{"compound": "dissociative electron attachment to gas-phase AlH2(OH) yielding AlH(OH)⁻ + H", "method": "PBE0-D3(BJ)//ωB97X-D3(BJ)", "remark": "not checked against measurements", "thermochemical threshold E_th(0 K) [eV]": 2.39}
{"compound": "hydroxylated (0001) surface of α-Al2O3 with a bridging OH density of 15.3 nm⁻²", "system": "reaction O-H* + (O)2HfCl2* → (O)3HfCl* + HCl (later ligand exchange; following O-H* + HfCl4 → O-HfCl3* + HCl and then O-H* + O-HfCl3* → (O)2HfCl2* + HCl; the grafted Hf is bonded to two O and two OH of the surface), 1.37 nm² cell", "method": "r²SCAN+rVV10", "ZPE contribution to the reaction energy, taken to the separated products [eV]": -0.15}
{"compound": "dissociation of adsorbed PF3 into adsorbed PF2 and F on the Al/Ni-terminated NiAl(110) surface", "method": "RPBE//rev-vdW-DF2", "activation energy from the adsorbed reactant [eV]": 0.80, "TS energy vs. gas-phase reactant [eV]": 0.30}
{"compound": "clean (001) surface of monoclinic HfO2", "system": "ordered monolayer of the phosphonic acid C8H19O3P (R-PO(OH)2 → RPO3H* + H*, R = octyl, H* on a surface anion), 2.53 molecules per nm², 2 per cell", "method": "rev-vdW-DF2", "remark": "protons moved, so the layer isn't quite the equation's product; includes a rearrangement of the surface", "tail gauche bond count [per cell]": 0, "mean molecule–substrate bond count [per molecule]": 4, "average O–Hf bond length (molecule–surface) [Å]": 2.25}
{"compound": "non-crystalline In–Ga–Zn oxide with [In]:[Ga]:[Zn] = 1:3:6", "system": "O atom (bonded to 4 Zn at 1.92 to 2.14 Å), defect-free, quenched sample 4", "method": "r²SCAN with semicore states", "remark": "such values missed their lab check; a learned potential made the glass", "C_Q(¹⁷O) [MHz]": -1.35}
{"compound": "reaction Ti(CH2)Cl3* → TiCl3* + CH2* on Al-terminated γ-TiAl(110)", "method": "harmonic transition-state theory on r²SCAN+rVV10//rev-vdW-DF2", "remark": "the same calculation in rev-vdW-DF2 missed its lab check on barriers; the energy of spin polarization is rev-vdW-DF2's; the saddle has no imaginary mode on a rigid slab; the slab's lower magnetic state isn't used", "lg(k_rev/s⁻¹) at 300 °C, site-normalised, unit coverages": 7.6}
{"compound": "Cu(111) (clean surface)", "system": "C atom (bonded to 3 H and C) of intact adsorbed acetic acid, coverage 1.14 per nm²", "method": "r²SCAN on r²SCAN+rVV10 geometries", "remark": "the hole is probably overscreened in this small cell; a charge-transfer final state, so the main line may lie higher", "Q_Bader of C (final state, incl. core-hole charge) [e]": -1.12, "number of electrons gained by the adsorbate on core-hole formation from Bader analysis, which overestimates the charge transfer": 0.57}
{"compound": "non-crystalline In–Ga–Zn oxide with [In]:[Ga]:[Zn] = 2:1:2", "system": "In atom (neighbours O at 2.09, 2.15, 2.24, 2.26, 2.37 and 2.38 Å; nearest metal Ga at 3.11 Å; 5.3 Å from the defect) at an O vacancy (charge +1; the missing O was bonded to 1 In and 2 Ga; nearest metals Ga at 1.7 Å, Ga at 1.9 Å, In at 2.6 Å, Ga at 3.1 Å and Zn at 3.4 Å)", "method": "r2SCAN meta-GGA", "remark": "a learned potential made the glass; this form is never the stable one in HSE06", "N_s↑ − N_s↓ in the atom's PAW sphere [electrons]": 0.002, "spin-up minus spin-down p occupancy of the atom's PAW sphere [electrons]": 0.001, "d contribution to the atomic spin moment inside the PAW sphere [electrons]": 0.001}
{"compound": "antiferrodistortive SrTiO3", "system": "oxygen–strontium divacancy (V_O–V_Sr), charge +1, spin 1/2, on the O site with 4 Sr and 2 Ti at a mean 2.49 Å, about C1 symmetry, nucleus: Ti with 5 O at 1.76 to 1.93 Å, 1.93 Å from the atom with the most spin", "method": "HSE06 hybrid DFT", "remark": "this charge is never the stable one; some of the distortion may be the host's own", "⁴⁷Ti Fermi contact term a_iso [MHz]": 5.78, "A_dip(⁴⁷Ti) (A∥ = A_iso + 2A_dip) [MHz]": -0.12, "quadrupole coupling constant eQV_zz/h for titanium-47 [MHz]": 54.8, "EFG asymmetry (V_xx − V_yy)/V_zz": 0.10, "atomic spin population (Voronoi partitioning) [electrons]": -0.043, "N_s↑ − N_s↓ in the atom's PAW sphere [electrons]": -0.002}
{"compound": "hydroxylated (101) face of α-cristobalite SiO2 with 4.9 OH nm⁻² present as single silanols", "system": "band of the antisymmetric C-H stretch of CH2 bonded to two C (one mode per cell) at the reacting site after the step O-H* + Ru(EtCp)(dmpd) → O-Ru(EtCp)* + Hdmpd (dmpd = 2,4-dimethylpentadienyl), 1.6 nm² cell", "method": "DFT (PBEsol)", "remark": "not checked against measurements; the product may have lower forms", "I_IR per cell (E ⊥ surface) [km/mol]": 0.1}
{"compound": "Hf(OtBu)4 adsorbed on TiN(111), with a full layer of O in the places of the next N, and H on one O in three", "system": "coverage 0.62 per nm², intact", "method": "r²SCAN+rVV10", "remark": "not checked against measurements; an idealized termination; at best metastable, as a reacted form is lower in r2SCAN+rVV10", "electronic adsorption energy ΔE_ads, exothermic negative [eV]": -1.73}
{"compound": "Mo", "space_group": "Im-3m", "system": "free-standing [100] NW (diameter 0.62 nm), 6 atoms per repeat, 300 K, current along the wire", "method": "PBEsol on rescaled r²SCAN geometries", "remark": "not checked against measurements; very sensitive to the Fermi level", "ballistic conductance at E − E_F = -0.2 eV [G₀]": 7.00, "ballistic conductance at E − E_F = -0.1 eV [G₀]": 7.08, "ballistic conductance at E − E_F = +0.1 eV [G₀]": 3.15, "ballistic conductance at E − E_F = +0.2 eV [G₀]": 4.17}
{"compound": "interstitial H near the Si(001)/Al2O3 interface", "system": "0.2 Å into the Si from interface 2, the lower (001) face of Si against Al2O3, bonded to 1 O at charge +1, bonded to 1 Si at charge -1", "method": "HSE06 hybrid DFT", "remark": "one site in one model", "net spin moment of the cell at charge 0 [Bohr magnetons]": 1, "d(H–Si), shortest bond of the H atom, q = 0 [Å]": 1.488, "intrinsic atomic orbital (IAO) partial charge of H in charge state 0 [e]": -0.14, "largest atomic Hirshfeld spin population, on Si, charge state 0 [Bohr magnetons]": 0.45}
{"compound": "amorphous indium-zinc oxide (5:1 In:Zn)", "system": "14 O atoms (those within 4 Å of the defect) at an O vacancy holding one H (charge +1; as H on metal; the missing O was bonded to 3 In and 1 Zn; nearest metals In at 2.0 Å, Zn at 2.5 Å, In at 2.6 Å, In at 2.8 Å and In at 3.0 Å)", "method": "r2SCAN meta-GGA", "remark": "not checked against measurements; a learned potential made the glass; without the cell's charged background, about 0.2 eV higher per unit of positive charge", "initial-state contribution to the mean oxygen 1s binding-energy shift from the same atoms in the absence of the defect [eV]": 0.19}
{"compound": "Ni at the (11-21)[1-100] symmetric tilt grain boundary in hcp Ru", "system": "one solute atom per 0.84 nm²", "method": "r2SCAN meta-GGA", "remark": "only its sign was checked against measurements; the host has moments that may be an artifact", "Rice-Wang change in work of separation per solute atom, solute at its most stable site on either fracture surface (negative if embrittling) [eV]": -0.44, "change in the Griffith work of interfacial separation due to the solute (most stable site on either fracture surface) [J/m2]": -0.08}
{"compound": "SiHMe3 adsorbed on a free monolayer of h-BN", "system": "coverage 0.74 per nm², intact", "method": "r²SCAN+rVV10", "slab deformation energy [eV]": 0.00, "adsorbate strain energy (distortion/interaction analysis) [eV]": 0.00, "interaction energy (E_int) of the distorted fragments, adsorbate and surface [eV]": -0.30, "nonlocal dispersion component of E_ads [eV]": -0.22}
{"compound": "dissociation of adsorbed PF2O into adsorbed PF2 and O on Ir(111)", "method": "harmonic transition-state theory on optB88-vdW//rev-vdW-DF2", "remark": "the same calculation in rev-vdW-DF2 missed its lab check on barriers", "log10 of the rate constant of the forward reaction in s⁻¹ at 200 °C": -6.7, "log10 of the rate constant of the forward reaction in s⁻¹ at 300 °C": -3.2, "log10 of the rate constant of the forward reaction in s⁻¹ at 400 °C": -0.8, "lg(k_rev/s⁻¹) at 300 °C, site-normalised, unit coverages": 1.2}
{"compound": "gas-phase dissociation GaCl3(SMe2)⁺ (in loosely held pieces) → GaCl2(SMe2) + Cl⁺", "method": "ωB97M-V//ωB97X-D3(BJ)", "remark": "not checked against measurements", "energy of dissociation at 0 K [eV]": 8.06}
{"compound": "Sb-doped SiGe (F-43m, 8.7×10²⁰ cm⁻³, 3.7% of Ge sites substituted)", "system": "ordered alloy, periodic array of neutral dopants, at the undoped r2SCAN lattice, no spin-orbit coupling", "method": "TASK on r²SCAN geometries", "remark": "not checked against measurements", "E_F − E_C (rigid-band approximation, undoped host at the same electron concentration) [eV]": 0.265, "DOS(E_F) of the pristine host under equivalent rigid-band electron doping [per eV per cm³]": 5e+21}
{"compound": "β-Si3N4(0001) termination carrying 6.0 NH2 + 6.0 NH per nm²", "system": "Ti atom (in C6H23HfN6Ti; bonded to 5 N) of the adsorbed product of the step Hf-N-H* + Ti(NMe2)4 → Hf-N-Ti(NMe2)3* + HNMe2 (earlier: HfCl4 binds at N-H and loses Cl as HCl, then NH3 replaces the grafted group's Cl with NH2, releasing HCl (three times)), coverage 0.67 per nm²", "method": "r²SCAN on r²SCAN+rVV10 geometries", "remark": "the product may have lower forms", "initial-state Bader charge of Ti (no core hole) [e]": 2.07, "Q_Bader of Ti (final state, incl. core-hole charge) [e]": 1.79, "number of electrons gained by the adsorbate on core-hole formation from Bader analysis, which overestimates the charge transfer": 0.15}
{"compound": "monoclinic ZrO2", "space_group": "P21/c", "system": "Fe on Zr's site, charge +2, spin 3, about C1 symmetry, nucleus: O with 1 Fe at 2.06 Å and 3 Zr at 2.12 to 2.24 Å, 2.06 Å from the atom with the most spin", "method": "HSE06 hybrid DFT", "site-projected net spin of p character (PAW sphere) [electrons]": 0.096}
{"compound": "non-crystalline In–Ga–Zn oxide with [In]:[Ga]:[Zn] = 1:3:2", "system": "O atom (bonded to 2 Ga and 2 Zn; 2.75 Å from the defect) at an O vacancy (charge +2; the missing O was bonded to 1 In and 2 Ga; nearest metals Ga at 2.3 Å, In at 2.3 Å, Ga at 2.8 Å, Ga at 3.2 Å and Ga at 3.2 Å)", "method": "r2SCAN meta-GGA", "remark": "not checked against measurements; a learned potential made the glass; without the cell's charged background, about 0.2 eV higher per unit of positive charge; with the core hole its sign may differ", "O 1s binding energy shift in the initial-state approximation, relative to the O mean in the pristine film [eV]": 0.89, "initial-state ΔBE(O 1s) vs. the same atom without the defect [eV]": 0.31}
{"compound": "amorphous indium-gallium oxide (1:5 In:Ga)", "system": "In atom (with a share of the trapped electrons; neighbours O at 2.10, 2.10, 2.37 and 2.57 Å; nearest metal In at 2.84 Å; 3.3 Å from the defect) at interstitial H (charge -1; as a hydroxyl; nearest metals Ga at 2.6 Å, Ga at 2.6 Å, In at 2.8 Å, Ga at 3.1 Å and Ga at 3.1 Å)", "method": "HSE06 on r²SCAN geometries", "remark": "such values missed their lab check, which had only other elements; a learned potential made the glass; metals trap two of the electrons, and in HSE06 such forms are almost never as stable as charge +1; the sign means little, as η is near 1", "¹¹⁵In NMR quadrupolar coupling parameter C_Q [MHz]": 353, "electric-field-gradient (EFG) asymmetry η": 0.89}
{"compound": "gas-phase dissociative ionization e⁻ + SiMe2(NHSiMe3) → SiMe2⁺ + NHSiMe3 + 2 e⁻", "method": "r²SCAN-D4//ωB97X-D3(BJ)", "remark": "not checked against measurements", "thermochemical threshold E_th(0 K) [eV]": 11.31}
{"compound": "Pd7P3", "space_group": "R-3", "system": "r2SCAN structure", "method": "r2SCAN meta-GGA", "(ρ₀λ)_a, constant mean free path [×10⁻¹⁶ Ω m²]": 23.5, "(ρ₀λ)_c, constant mean free path [×10⁻¹⁶ Ω m²]": 20.9, "ρλ product (constant mean free path, from the direction-averaged conductivity) [×10⁻¹⁶ Ω m²]": 22.5}
{"compound": "gaseous Y(iPr-amd)3", "system": "iPr-amd: N,N'-diisopropylacetamidinato", "method": "PBE0-D3(BJ)", "shortest centre–ligand Y–N bond length [Å]": 2.342, "longest Y–N coordination distance at the Y center [Å]": 2.369, "intrinsic atomic orbital charge on the central Y [e]": 1.29, "q_Bader(Y), central atom [e]": 2.23}
{"compound": "amorphous silicon nitride with excess silicon and 13 at.% incorporated H (SiN:H, simulated as Si52N56H16)", "system": "reaction Si-H + HF → Si-F + H2 of one molecule with one Si-H bond, at one 1.47 Å bond picked for a low transition state, with the attacked Si bonded to 1 H and 3 N, and the leaving H to 1 Si", "method": "PBE0-D3(BJ) on r²SCAN+rVV10 geometries", "remark": "barely checked against measurements; the glass is a bond-switching model; probably about 0.2 eV too low, to judge by coupled cluster on molecules; the highest of 2 saddles; the H passes by way of another atom", "transition-state energy relative to the gas-phase molecule and pristine glass [eV]": 1.06, "barrier height from the molecule's lowest-energy configuration adjacent to the bond [eV]": 0.10}
{"compound": "the gas-phase dissociative electron attachment e⁻ + Ru(EtCp)Me(CO)2 → Ru(EtCp)(CO)2⁻ + CH3", "method": "PBE0-D3(BJ)//ωB97X-D3(BJ)", "remark": "not checked against measurements", "thermochemical threshold E_th(0 K) [eV]": 0.54}
{"compound": "the aqueous oxidation of the Ge-Ge bond of Ge(GeH3)2F-GeH3 (a cluster model of germanium) by H2O2", "system": "3 further explicit waters, etchant at 1 mol/L, multistep oxidation", "method": "LC-ωPBE-D3(BJ)/SMD//B3LYP-D4", "remark": "this method missed its lab check; the change with temperature is unreliable; ωB97M-V's barriers for Ge and SiGe are far above those from measured etch rates", "per-bond log10 TST rate (rate in s⁻¹) for 1 M etchant at T = 80 °C": -11.7}
{"compound": "HfZrO4", "space_group": "Pc", "system": "substitutional Cu impurity at the Hf site (Cu_Hf), polar orthorhombic phase, Hf and Zr in alternate (001) planes, charge +2, spin 3/2, about C1 symmetry, nucleus: Zr with 7 O at 2.02 to 2.27 Å, 4.8 Å from the atom with the most spin", "method": "PBEsol on HSE06 geometries", "remark": "hardly checked against measurements for such a metal; a lower, rearranged state exists; the isotropic part is numerically unsure by about 3 MHz; the isotropic part lacks core polarization", "a_iso(⁹¹Zr) [MHz]": 3.66}
{"compound": "stack of HfO2 (monoclinic, (010) orientation) between TiN(001) electrodes with its oxygen content raised by 7.5 atoms/nm²", "system": "O atom (bonded to 1 Ti at 1.93 Å and 2 Hf at 2.04 to 2.08 Å; 2.1 Å into the monoclinic HfO2(010) from the electrode's outer plane) in a stack", "method": "r2SCAN meta-GGA", "remark": "one small model of the interface", "ground-state atoms-in-molecules (AIM) charge on O [e]": -1.25, "increase in electron population on the core-hole atom from states within about 1 eV of the Fermi energy": -0.01}
{"compound": "hydrolytic cleavage of the tin–oxygen bond of the SnO2 model compound Sn(OH)3-OSn(OH)3 by H2O in an aqueous medium", "system": "no further explicit waters, etchant at 1 mol/L, hydrolysis", "method": "LC-ωPBE-D3(BJ)/SMD//B3LYP-D4", "remark": "this method missed its lab check; the metal has fewer neighbors than in many solids, so may react far more easily than its film; the metal may hold too few waters; ωB97M-V's barriers on metals are below measured ones; forms with a further bridge, which can be much lower, were left out", "Δ‡G at 25 °C (greatest increase from the reactants or any preceding local minimum) [kJ/mol]": 37.2, "log10 of the Eyring rate constant per bond (s⁻¹) in pure water at 25 °C": 6.3}